Task: estimate the r²SCAN shifted to the HSE06 gap result for Rb₂EuGaSi₄O₁₂ (space group C2/c, no. 15).
Answer: direct absorption edge (α = 1 μm⁻¹) 3.65 eV, calculated absorption onset relative to the band gap 0.00 eV, direct absorption edge (α = 10 μm⁻¹) 9.30 eV, α_dir(589 nm) 0.00 per μm and limiting efficiency of a 0.5-micrometre-thick solar cell based on the direct absorption spectrum 0.2 %

Task: estimate the r²SCAN shifted to the HSE06 gap result for Eu₃P₆O₆N₈ (space group P-3, no. 147).
Answer: direct absorption edge (α = 1 μm⁻¹) 3.84 eV, calculated absorption onset relative to the band gap 0.26 eV, direct absorption edge (α = 10 μm⁻¹) 4.76 eV, α_dir(589 nm) 0.00 per μm and limiting efficiency of a 0.5-micrometre-thick solar cell based on the direct absorption spectrum 0.2 %